First-principles data

HISS predicts that the aluminum titanium carbide Al4Ti3C6 (R-3m, No. 166) has an electronic DOS in a window of about ±0.4 eV centered on the Fermi energy of 0.087 states/eV per atom.
DFT-r2SCAN predicts that the Al_{Ge} defect in nickel germanide Ni5Ge3 (P6_3/mcm, No. 193) (1 out of 12) has an electronic DOS in a window of about ±0.4 eV centered on the Fermi energy of 0.393 states/eV per atom.
DFT (LDA) predicts that the Sn_{Ti} defect in titanium manganese telluride TiMnTe4 (P-3m1, No. 164) (1 out of 4) has an electronic DOS in a window of about ±0.4 eV centered on the Fermi energy of 0.720 states/eV per atom, a spin polarization near EF of -24.21 % and a largest single-site spin moment (m_max) of 2.998 μ_B.
optB88-vdW gives the N_{O} defect in rutile RuO2 (6.25% N doping) an electronic DOS in a window of about ±0.4 eV centered on the Fermi energy of 0.700 states/eV per atom.
DFT-PBEsol gives Ca2Cu3Ga (P63/mmc) an electronic DOS in a window of about ±0.4 eV centered on the Fermi energy of 0.464 states/eV per atom, a polycrystalline shear modulus in the Voigt-Reuss-Hill approximation of 35.30 GPa, a polycrystalline Young's modulus (Hill) of 91.04 GPa, a second-order elastic constant C11 of 120.0 GPa, a second-order elastic constant C12 of 48.65 GPa and a second-order elastic constant C13 of 45.23 GPa.
DFT-PBEsol gives La3Pt2CuIn3 (P31m) an electronic DOS in a window of about ±0.4 eV centered on the Fermi energy of 0.565 states/eV per atom.
rVV10 gives P substituting for S (site 3 of 3) in TaW2S5Se (Cm) (20% P) an electronic DOS in a window of about ±0.4 eV centered on the Fermi energy of 0.564 states/eV per atom.
DFT-r2SCAN predicts that the Nb_{Hf} defect (13-fold site) in Hf-Pd compound Hf4Pd (I4/mmm, No. 139) (1 out of 20) has an electronic DOS in a window of about ±0.4 eV centered on the Fermi energy of 0.946 states/eV per atom.
DFT-PBEsol predicts that As substituting for Ni in NiB (Cmcm) (1 in 12) has an electronic DOS in a window of about ±0.4 eV centered on the Fermi energy of 0.418 states/eV per atom.
DFT-r2SCAN predicts that the neutral V_{Cu} defect in magnesium copper oxide MgCuO2 (Cmme, No. 67) (calculated in a cell of 32 atoms) has an electronic DOS in a window of about ±0.4 eV centered on the Fermi energy of 0.311 states/eV per atom.
r2SCAN+SOC predicts that the As_{Si} defect (next to 4 Si, 7 Ti and 1 V) in titanium vanadium silicide Ti7VSi8 (Pmmm, No. 47) (1 out of 16) has an electronic DOS in a window of about ±0.4 eV centered on the Fermi energy of 0.597 states/eV per atom.
r2SCAN+SOC predicts that a neutral N interstitial in Zr3Rh2AuAl3 (P-62m) (27-atom cell) (remark: doubtful: the average over energy may be far from the value at the Fermi level itself, and can even change the other way) has an electronic DOS in a window of about ±0.4 eV centered on the Fermi energy of 0.375 states/eV per atom.
HSE12 gives the neutral V_{Ta} defect (6-fold site) in Ta3Ti3C4Si2 (P-3m1, No. 164) (calculated in a cell of 48 atoms) an electronic DOS in a window of about ±0.4 eV centered on the Fermi energy of 0.218 states/eV per atom.
DFT-r2SCAN predicts that the Hf_{Zr} defect in NbZrSi2As2 (P4mm, No. 99) (1 out of 4) has an electronic DOS in a window of about ±0.4 eV centered on the Fermi energy of 0.263 states/eV per atom.
DFT (LDA) predicts that Zn substituting for Au (next to 5 Au and 6 Cu) in Au6Cu5 (Immm) (1 in 18) has an electronic DOS in a window of about ±0.4 eV centered on the Fermi energy of 0.284 states/eV per atom.
DFT-PBEsol predicts that Ga substituting for Zn (site 2 of 2) in CaAu6Zn6 (C2/m) (1 in 12) has an electronic DOS in a window of about ±0.4 eV centered on the Fermi energy of 0.283 states/eV per atom.
r2SCAN+SOC predicts that the neutral V_{Ca} defect (6-fold site) in Ca-Pd compound Ca3Pd2 (P4/mbm, No. 127) (calculated in a cell of 30 atoms) has an electronic DOS in a window of about ±0.4 eV centered on the Fermi energy of 0.449 states/eV per atom.
HISS predicts that the Al_{Ni} defect in Fe-Pt-Ni compound FePt2Ni (P4/mmm, No. 123) (1 out of 8) (remark: doubtful: the run may have ended in a false, metastable or unconverged electronic or spin state) has an electronic DOS in a window of about ±0.4 eV centered on the Fermi energy of 0.204 states/eV per atom, a spin polarization near EF of -13.32 %, a total spin magnetic moment of the cell of 41.44 μ_B and a largest single-site spin moment (m_max) of 3.768 μ_B.
HISS gives Co2AlSi2 (P-3m1) an electronic DOS in a window of about ±0.4 eV centered on the Fermi energy of 0.213 states/eV per atom.
SOGGA gives the Ta_{Ti} defect in Ti-Co-Ni compound Ti2Co3Ni (R-3m, No. 166) (1 out of 8) an electronic DOS in a window of about ±0.4 eV centered on the Fermi energy of 1.421 states/eV per atom, a spin polarization near EF of -22.62 %, a total spin magnetic moment of the cell of 7.722 μ_B and a largest single-site spin moment (m_max) of 0.844 μ_B.
r2SCAN+rVV10 predicts that the Se_{P} defect (site 1 of 3) in yttrium cobalt phosphide Y2Co12P7 (P-6, No. 174) (1 out of 14) (remark: doubtful: the cells may differ in a second way, such as a distortion that only some of them made, so their differences needn't come from the stated change) has an electronic DOS in a window of about ±0.4 eV centered on the Fermi energy of 0.473 states/eV per atom, a spin polarization near EF of 20.48 %, a total spin magnetic moment of the cell of 12.53 μ_B and a largest single-site spin moment (m_max) of 1.264 μ_B.
r2SCAN+rVV10 gives a neutral F vacancy in Ag2IrF6 (P-31m) (27-atom cell) an electronic DOS in a window of about ±0.4 eV centered on the Fermi energy of 0.295 states/eV per atom, a spin polarization near EF of -70.00 %, a total spin magnetic moment of the cell of 2 μ_B and a largest single-site spin moment (m_max) of 0.455 μ_B.
DFT-r2SCAN gives the Cu_{Mn} defect in L21 AlCo2Mn (1 out of 8) an electronic DOS in a window of about ±0.4 eV centered on the Fermi energy of 0.691 states/eV per atom, a spin polarization near EF of 5.75 %, a total spin magnetic moment of the cell of 33.52 μ_B and a largest single-site spin moment (m_max) of 3.022 μ_B.
DFT-PBEsol gives Rh10SiGe5 (Pm) an electronic DOS in a window of about ±0.4 eV centered on the Fermi energy of 0.525 states/eV per atom, a Γ-point frequency of the computational cell's topmost phonon branch of 351.2 cm^-1 and an E_mix (ref. Rh5Si3 and Rh5Ge3, both Pbam) of 5.892 meV per atom.
DFT-PBEsol predicts that the Ru_{Fe} defect in Fe-Al compound FeAl2 (P4/mmm, No. 123) (1 out of 8) has an electronic DOS in a window of about ±0.4 eV centered on the Fermi energy of 0.563 states/eV per atom, a spin polarization near EF of -32.46 %, a total spin magnetic moment of the cell of 5.724 μ_B and a largest single-site spin moment (m_max) of 1.249 μ_B.
HISS predicts that the tungsten titanium molybdenum selenide WTiMo2Se8 (Imm2, No. 44) has an electronic DOS in a window of about ±0.4 eV centered on the Fermi energy of 0.173 states/eV per atom.
DFT-HSE06 gives the Sr-Au-Zn compound Sr2Au7Zn (P-4m2, No. 115) an electronic DOS in a window of about ±0.4 eV centered on the Fermi energy of 0.334 states/eV per atom.
DFT-HSE06 gives Co5PdNi6 (Cmmm) an electronic DOS in a window of about ±0.4 eV centered on the Fermi energy of 0.299 states/eV per atom, a spin polarization near EF of -34.53 % and a largest single-site spin moment (m_max) of 2.238 μ_B.
DFT-PBEsol predicts that the Ga_{Cu} defect (next to 2 Ag, 6 Cu and 4 Pd) in Pd-Ag-Cu compound Pd2AgCu5 (I4/mmm, No. 139) (1 out of 20) has an electronic DOS in a window of about ±0.4 eV centered on the Fermi energy of 0.318 states/eV per atom.
N12 predicts that Al2Ta4ZrHfC8 (P1, No. 1) has an electronic DOS in a window of about ±0.4 eV centered on the Fermi energy of 0.188 states/eV per atom and an E_mix (ref. HfTa2AlC4 and ZrTa2AlC4, both P1) of 0.263 meV per atom.
DFT-PBEsol predicts that Ni substituting for Al in B2 CoAl (Pm-3m) (1 in 16) has an electronic DOS in a window of about ±0.4 eV centered on the Fermi energy of 0.539 states/eV per atom.
DFT-PBEsol predicts that the neutral W_{Ge} defect (next to 4 Mo, 5 Si and 1 W) in MoW2Ge2Si4 (I4mm, No. 107) (calculated in a cell of 36 atoms) has an electronic DOS in a window of about ±0.4 eV centered on the Fermi energy of 0.276 states/eV per atom.